Crystal  Symmetry  Theory  Remark  Computed band gap [eV]
SrPb₄Se₂S₃  Immm, no. 71  evGW0@PBEsol  -  1.4
ScRhZnCd₃  R3m, no. 160  DFT-HSE06  doubtful: the gap is so narrow that the bands may be crossed or inverted  0.1